Computed values

[a collision-limit estimate on ωB97M(2)//PBE0-D3(BJ) with Lindemann falloff] gas-phase reaction SiH3I → SiH3 + I (remark: not checked against measurements): decadic logarithm of the maximum rate coefficient in s⁻¹ at 300 °C in 100 Pa of N2 = -14.6
[a collision-limit estimate on r²SCAN-D4//PBE0-D3(BJ) with Lindemann falloff] gas-phase reaction Mo(CO)6 → Mo(CO)5 + CO (remark: not checked against measurements): decadic logarithm of the maximum rate coefficient in s⁻¹ at 300 °C in 100 Pa of N2 = 3.2
[a collision-limit estimate on r²SCAN-D4//PBE0-D3(BJ) with Lindemann falloff] gas-phase reaction WH2Cp2 → WHCp2 + H (remark: not checked against measurements): decadic logarithm of the maximum rate coefficient in s⁻¹ at 300 °C in 100 Pa of N2 = -10.6
[a collision-limit estimate on r²SCAN-D4//PBE0-D3(BJ) with Lindemann falloff] gas-phase reaction MoF5 → MoF4 + F (remark: not checked against measurements): decadic logarithm of the maximum rate coefficient in s⁻¹ at 300 °C in 100 Pa of N2 = -21.5
[a collision-limit estimate on ωB97M-V//PBE0-D3(BJ) with Lindemann falloff] gas-phase reaction CH3CH2CHCH2 → CH3CHCHCH2 + H (remark: not checked against measurements): decadic logarithm of the maximum rate coefficient in s⁻¹ at 300 °C in 100 Pa of N2 = -14.8
[transition-state theory on ωB97M(2)//PBE0-D3(BJ) with Lindemann falloff] gas-phase reaction AlH2(Me-amd) → AlH2(CH3) + CH3NCNCH3, Me-amd: N,N'-dimethylacetamidinate (remark: the same calculation in ωB97M-V missed its lab check on main-group rates; the saddle lies below the separated products; a bond opens before this saddle, over an unknown barrier): decadic logarithm of the maximum rate coefficient in s⁻¹ at 300 °C in 100 Pa of N2 = -10.0
[a collision-limit estimate on CCSD(T)//PBE0-D3(BJ) with Lindemann falloff] gas-phase reaction Co2(CO)8 → Co2(CO)7 + CO (remark: not checked against measurements; a large T1 diagnostic; a ground state's spin is unsure; the products need a change of spin): decadic logarithm of the maximum rate coefficient in s⁻¹ at 300 °C in 100 Pa of N2 = 6.8
[a collision-limit estimate on ωB97M-V//PBE0-D3(BJ) with Lindemann falloff] gas-phase reaction SiCl2 → SiCl + Cl (remark: not checked against measurements): decadic logarithm of the maximum rate coefficient in s⁻¹ at 300 °C in 100 Pa of N2 = -30.2